We ran rVV10 on S1 Se3 Ta1 W1 (space group P3m1, #156) and found that its formation energy is -0.67 eV per atom. When Gd5B8Ge2 (space group P4/mbm) is calculated with PBE+U, the formation energy is -0.63 eV per atom. When Li2 Nb1 Os1 Se6 (space group R3, #146) is calculated with RPBE (remark: doubtful: it includes the strain energy of another functional's geometry), the formation energy is -0.37 eV per atom. We ran MACE-MPA-0 (machine-learned potential) on Ag2 Au4 Pd3 Sb3 (space group P3m1, #156) and found that its formation energy is 0.12 eV per atom. We ran PW91 on Au1 Sb3 (space group I4/mmm, #139) (remark: doubtful: it includes the strain energy of another functional's geometry) and found that its formation energy is 0.31 eV per atom. We ran DFT (r2SCAN) on Al2 Ca1 O6 Ti1 (space group P4/mmm, #123) and found that its formation energy is -2.94 eV per atom. We ran LAK on bismuth thiophosphate (space group Cmcm, #63) and found that its formation energy is -0.35 eV per atom. We ran DFT (PBE) on K1 O9 W3 (space group P6mm, #183) and found that its formation energy is -2.18 eV per atom. When Ca1 Cd1 Li4 Sn2 (space group R-3m, #166) is calculated with r2SCAN+rVV10 (remark: doubtful: it includes the strain energy of another functional's geometry), the formation energy is -0.42 eV per atom. When O1 S3 Zn4 (space group Cm, #8) is calculated with DFT (r2SCAN) (remark: doubtful: it includes the strain energy of another functional's geometry), the formation energy is -1.07 eV per atom. When Al1 B2 Ga1 N4 (space group Cm, #8) is calculated with MACE-MPA-0 (machine-learned potential), the formation energy is -0.76 eV per atom. When Ba2ZrTiO6 (space group Fm-3m) (started as Fm-3m) is calculated with WC, the formation energy is -3.45 eV per atom. We ran PBE+U on Ba1 Cr1 F7 In1 (space group C2/c, #15) and found that its formation energy is -3.26 eV per atom. When Na2 O3 Ru1 (space group C2/m, #12) is calculated with DFT (PBE), the formation energy is -1.40 eV per atom. When Ag1 Cu3 In2 (space group Amm2, #38) is calculated with PW91 (remark: doubtful: it includes the strain energy of another functional's geometry), the formation energy is 0.12 eV per atom. We ran DFT (PBE) on Al2 Ni1 (space group P-3m1, #164) (remark: doubtful: it includes the strain energy of another functional's geometry) and found that its formation energy is -0.30 eV per atom. When Cd2 S1 Se1 (space group Amm2, #38) is calculated with PET-OMAD-S (machine-learned potential) (remark: doubtful: it includes the strain energy of another functional's geometry), the formation energy is -0.39 eV per atom. When Li2 Nb1 O6 Os1 (space group R-3, #148) is calculated with DFT (PBEsol), the formation energy is -1.99 eV per atom. We ran r2SCAN+D3(BJ) on Hf1 S1 Se3 W1 (space group P3m1, #156) and found that its formation energy is -1.01 eV per atom. We ran LAK on Mg5 S4 Se1 (space group I-4m2, #119) and found that its formation energy is -1.64 eV per atom. We ran DFT (r2SCAN) on HfZrMo2N4 (space group Pmm2) and found that its formation energy is -1.20 eV per atom. When Ga1 N7 Sc4 Y2 (space group R3m, #160) is calculated with DFT-LDA (remark: doubtful: it includes the strain energy of another functional's geometry), the formation energy is -1.91 eV per atom. We ran DFT-LDA on Sc2ZrHfO7 (space group Cmc21) (remark: doubtful: it includes the strain energy of another functional's geometry) and found that its formation energy is -3.65 eV per atom. We ran MACE-MPA-0 (machine-learned potential) on Mo1 Ta1 (space group Cmmm, #65) and found that its formation energy is -0.10 eV per atom.